Calculated properties

zinc blende gallium phosphide (F-43m), complex of a Si-for-Ga substitution and a H interstitial, charge +1, spin 1/2, about C3v symmetry, nucleus: P with 1 Si at 2.24 Å and 3 Ga at 2.38 to 2.41 Å, 4.31 Å from the atom with the most spin, mean of 3 alike
functional: DFT-HSE06
remark: this charge is never the stable one; the isotropic part lacks core polarization
eigenvalue of A(³¹P) closest to zero: -1.34 MHz
middle principal phosphorus-31 HFC value by magnitude: 2.60 MHz
largest-magnitude principal value of the ³¹P hyperfine tensor: 22.5 MHz

gas-phase dissociative electron attachment e⁻ + Ti(NHMe)(NMe2)3 → Ti(NMe2)3⁻ + NHMe
functional: r2SCAN-D4//ωB97X-D3(BJ)
remark: not checked against measurements; a ground state's spin is unsure
thermodynamic threshold energy at 0 K: 3.53 eV